Calculated properties

Na6Cl5Br [Cmmm], -1.5% biaxial strain in the (010) plane, other dimensions held / DFT (PBE) / total (electronic + ionic) dielectric constant 6.2
B2Al3P4As [No. 160] / DFT (r2SCAN) (remark: doubtful) / total (electronic + ionic) dielectric constant 10.2
rutile-type ZrO2 [P42/mnm], -1.2% biaxial strain in the (100) plane / DFT (PBE) / total (electronic + ionic) dielectric constant 38.1; vs observed: unstrained ZrO2 (phase not stated): static permittivity 25 (approximate value)
t-HfO2, +0.75% biaxial strain in the (001) plane / DFT-LDA / total (electronic + ionic) dielectric constant 58.0; vs observed: unstrained HfO2 (phase not stated): static permittivity 21 (approximate value)
zinc tin oxide (ZnSnO2) [No. 99] / PBE+D3(BJ) / total (electronic + ionic) dielectric constant 13.0
Mo2Se3Te [P3m1], +0.8% biaxial strain in the (0001) plane / PBE+D3(BJ) (remark: doubtful) / total (electronic + ionic) dielectric constant 16.4
rubidium bromide (RbBr) [No. 221], +4.5% shear strain between [001] and [110] / DFT-LDA / total (electronic + ionic) dielectric constant 6.9; vs observed: unstrained RbBr (Fm-3m): static permittivity 4.83 (300 K)
Cu2GaAlO4 [P2/m] / DFT (PBEsol) / total (electronic + ionic) dielectric constant 10.0